Calculated properties

formula; space group; system; method; remark; result
SrSnP; No. 129; -; LDA; -; density of electronic states g(E) within roughly 0.2 eV on either side of the Fermi level 0.265 states/eV per atom
ordered W0.6Mo0.4; No. 12; -; LDA; -; density of electronic states g(E) within roughly 0.2 eV on either side of the Fermi level 0.524 states/eV per atom
MnP; -; (001) film, about 9 Å thick, with As for the outermost P; RPBE; -; "density of electronic states g(E) within roughly 0.2 eV on either side of the Fermi level 0.691 states/eV per atom; spin polarization around the Fermi energy -12.12 %; maximum local spin moment 2.566 μ_B"
layered LiMoO2; R-3m; (11-20) surface, 4.1 Å film; revPBE; -; density of electronic states g(E) within roughly 0.2 eV on either side of the Fermi level 0.498 states/eV per atom
MoGe2 (molybdenum digermanide); -; (001) film, t ≈ 12 Å, outermost Ge atoms replaced with Al; GGA-PBE; -; density of electronic states g(E) within roughly 0.2 eV on either side of the Fermi level 0.778 states/eV per atom
TaWMo2Si8; No. 35; (010) surface, 3.9 Å slab; GGA-PBE; -; density of electronic states g(E) within roughly 0.2 eV on either side of the Fermi level 1.108 states/eV per atom
gallium-I; -; -; rSCAN; -; "density of electronic states g(E) within roughly 0.2 eV on either side of the Fermi level 0.201 states/eV per atom; mean magnitude of the group velocity on the Fermi surface 7.862 10⁵ m/s"
AgO; -; (101) film, about 8 Å thick, with Se for the outermost O; LDA; -; density of electronic states g(E) within roughly 0.2 eV on either side of the Fermi level 0.368 states/eV per atom
ordered W0.5Mo0.5N; No. 194; (11-20) surface, 7.2 Å slab; PW91; -; density of electronic states g(E) within roughly 0.2 eV on either side of the Fermi level 0.581 states/eV per atom
AlB2-type scandium diboride; -; (11-20) surface, 10.9 Å slab; GGA-PBE; doubtful; density of electronic states g(E) within roughly 0.2 eV on either side of the Fermi level 0.369 states/eV per atom
IrCoAl2; No. 225; (110) surface, 12.4 Å slab; GGA-PBEsol; -; density of electronic states g(E) within roughly 0.2 eV on either side of the Fermi level 0.412 states/eV per atom
HfZrSe2Te2; No. 6; -; rev-vdW-DF2; -; density of electronic states g(E) within roughly 0.2 eV on either side of the Fermi level 0.214 states/eV per atom
delafossite PdCoO2; R-3m; (11-20) surface, 8.4 Å film; r²SCAN; -; density of electronic states g(E) within roughly 0.2 eV on either side of the Fermi level 0.326 states/eV per atom
fcc Ca; Fm-3m; (110) surface, 9.8 Å film; GGA-PBEsol; -; density of electronic states g(E) within roughly 0.2 eV on either side of the Fermi level 1.322 states/eV per atom
hcp technetium; -; (10-10) surface, 11.8 Å slab; vdW-DF; -; density of electronic states g(E) within roughly 0.2 eV on either side of the Fermi level 1.075 states/eV per atom
VMnP; No. 129; (100) surface, 8.7 Å slab; GGA-PBEsol; doubtful; "density of electronic states g(E) within roughly 0.2 eV on either side of the Fermi level 0.883 states/eV per atom; spin polarization around the Fermi energy -3.26 %; maximum local spin moment 2.938 μ_B"
hcp copper; No. 194; (11-20) surface, 7.7 Å slab; LDA (VWN); -; density of electronic states g(E) within roughly 0.2 eV on either side of the Fermi level 0.390 states/eV per atom
CuO; P42/mmc; -; PBE+D3; -; "density of electronic states g(E) within roughly 0.2 eV on either side of the Fermi level 0.565 states/eV per atom; mean magnitude of the group velocity on the Fermi surface 2.909 10⁵ m/s"
GeTe3S; No. 8; sheet, 2L; rev-vdW-DF2; -; density of electronic states g(E) within roughly 0.2 eV on either side of the Fermi level 0.293 states/eV per atom
In; Im-3m; -; LDA; -; "density of electronic states g(E) within roughly 0.2 eV on either side of the Fermi level 0.471 states/eV per atom; mean magnitude of the group velocity on the Fermi surface 14.44 10⁵ m/s"
YTiSi; No. 129; (100) surface, 10.1 Å slab; r²SCAN; -; "density of electronic states g(E) within roughly 0.2 eV on either side of the Fermi level 0.553 states/eV per atom; spin polarization around the Fermi energy -14.28 %; maximum local spin moment 0.899 μ_B"
LaB6 (lanthanum hexaboride); No. 221; (110) surface, 8.8 Å slab; r²SCAN; -; density of electronic states g(E) within roughly 0.2 eV on either side of the Fermi level 0.290 states/eV per atom
C54-titanium disilicide; -; (001) surface, 6.4 Å slab; LDA; -; density of electronic states g(E) within roughly 0.2 eV on either side of the Fermi level 0.935 states/eV per atom
HfTa; No. 166; (11-20) surface, 7.6 Å slab; GGA-PBE; -; density of electronic states g(E) within roughly 0.2 eV on either side of the Fermi level 1.520 states/eV per atom